First-principles data

A defect pair of Zr incorporated on the La sublattice and Ge incorporated on the La sublattice in hexagonal La2O3 (defect charge of +2) was studied in r²SCAN (remark: such values missed their lab check), where its O 1s ΔBE (initial state, defective minus perfect crystal, 2-atom average at 4.4 Å from the defect center) equals -0.20 eV and its initial-state O 1s core-level binding energy shift relative to the pristine crystal for an atom 5.2 Å from the defect center equals -0.21 eV.